First-principles data

Q: What does BEEF-vdW give for the (100) facet of tetragonal Au3V (No. 129) (d_slab = 9.3 Å)?
A: The work function is 4.91 eV.

Task: estimate the HSE06 hybrid DFT result for a neutral missing As atom in a sheet of AsP (32 atoms per supercell) (remark: doubtful: a missing or small moment may come from starting with too little spin, or none).
Answer: work function 5.60 eV